Simulation summary

α-cristobalite SiO2(101) terminated by 4.9 non-geminal single silanol groups per nm², reaction O-SiH(NMe2)2* + H2O → O-SiH(NMe2)(OH)* + HNMe2 (co-reactant's ligand exchange; following O-H* + SiH(NMe2)3 → O-SiH(NMe2)2* + HNMe2; the grafted Si is bonded to one O of the surface), surface cell area 1.63 nm² by transition-state theory on ωB97M-V//r2SCAN+rVV10 with a CCSD(T) cluster correction (remark: r2SCAN+rVV10 missed its lab check on barriers; a higher saddle may lie on the way) -> log10 of the rate of crossing the barrier in s⁻¹ (from the gas at 1 Torr, per free site, 100 °C) -3.1, log10 of the rate of crossing the barrier in s⁻¹ (from the gas at 1 Torr, per free site, 200 °C) -2.2, log10 of the rate of crossing the barrier in s⁻¹ (from the gas at 1 Torr, per free site, 300 °C) -1.7, log10 of the rate of crossing the barrier in s⁻¹ (from the gas at 1 Torr, per free site, 400 °C) -1.3, log10 of the rate constant of crossing the barrier in s⁻¹ (from the adsorbed state, 100 °C) -0.4, log10 of the rate constant of crossing the barrier in s⁻¹ (from the adsorbed state, 200 °C) 2.2
glassy InGaZnO4, In atom (bonded to 6 O; 2.95 Å from the defect) at an O vacancy holding one H (charge -1; as H on metal; the missing O was bonded to 2 In and 1 Ga; nearest metals Ga at 2.1 Å, Ga at 2.3 Å, In at 2.6 Å, In at 2.8 Å and In at 3.5 Å) by LAK on r2SCAN geometries (remark: such values missed their lab check, which had only other elements; a learned potential made the glass; it may ionize in a larger cell; metals trap two of the electrons, and in HSE06 such forms are almost never as stable as charge +1) -> quadrupole coupling C_Q of ¹¹⁵In 171 MHz
reaction Ru(EtCp)(dmpd)* + O* → Ru(dmpd)* + cyclo[C(CH2CH3)(O)CHCHCHCH]* on Ru(0001) precovered with 5.0 O per nm², 1.59 nm² cell, dmpd: 2,4-dimethylpentadienyl by optB88-vdW//rev-vdW-DF2 (remark: the same calculation in rev-vdW-DF2 missed its lab check on clean surfaces' barriers; a lower path, on which other bonds change too, may exist; DFT didn't follow the whole path; the clean surface's cell may differ in width; the clean surface's value is doubtful; it binds differently on the clean surface) -> energy of the transition state less that on the clean surface, both relative to the gas -0.11 eV
hydroxylated m-HfO2(-111) with terminal and bridging OH coverages of 2.3 and 2.3 nm⁻², F atom (bonded to C; one of 3 alike) of intact adsorbed CF3COOH, areal coverage of 0.76 per square nanometer by PBEsol ΔSCF on r2SCAN+rVV10 geometries (remark: its lab check passed, but had no case like this; at best metastable, as a reacted form is lower; a bond of the surface opens) -> core-level F 1s binding energy (from the vacuum level of the adsorbate-free surface, calibrated to one measured line) 692.65 eV
the reaction Rh(cyclo[CH2CHCHCHCHCH])* → Rh* + cyclo[CH2CHCHCHCHCH]* on Rh(211) by RPBE//rev-vdW-DF2 (remark: this method puts whole depositions too far uphill) -> reaction energy (each species adsorbed separately) 0.08 eV